1. F out-diffusion at Si-terminated PtSi(011), cell axes b < a < c, 1.3 F per nm², starting at the favoured site 2.37–4.73 Å deep and ending at the favoured site ≤ 2.37 Å deep: RPBE + harmonic transition-state theory on rescaled rev-vdW-DF2 geometries and vibrations (remark: not checked against measurements) log₁₀[k(200 °C)/s⁻¹] 0.3, log₁₀[k(300 °C)/s⁻¹] 2.5, log₁₀[k(400 °C)/s⁻¹] 4.0
2. gas-phase reaction CH3CH2NH2 → C2H4 + NH3: transition-state theory on r2SCAN-D4//PBE0-D3(BJ) with Lindemann falloff (remark: the same calculation in ωB97M-V missed its lab check on main-group rates) log₁₀ of the unimolecular rate constant k_uni (s⁻¹) at 300 °C in 100 Pa of N2 -11.6